Simulation summary

Task: estimate the HSE result for a Cd-for-Ga substitution (site 2 of 3) in Cu4Ga3AlO8 in P2/m, monoclinic (1 in every 6 substituted).
Answer: calculated maximum gap around the Fermi energy 1.647 eV, calculated highest occupied to lowest unoccupied eigenvalue gap 0.000 eV, net spin magnetic moment per cell 1 Bohr magnetons and maximum local spin moment 0.287 Bohr magnetons

Task: estimate the DD-r2SCANH result for a N-for-S substitution (next to 1 Ge) in melilite-type Sr2ZnGe2OS6 (1 in every 12 substituted).
Answer: calculated maximum gap around the Fermi energy 3.300 eV, calculated highest occupied to lowest unoccupied eigenvalue gap 3.300 eV, net spin magnetic moment per cell 1 Bohr magnetons and maximum local spin moment 0.584 Bohr magnetons
Measurements on undoped Sr2ZnGe2OS6 (tetragonal, P-421m) find a band gap of 3.3 eV.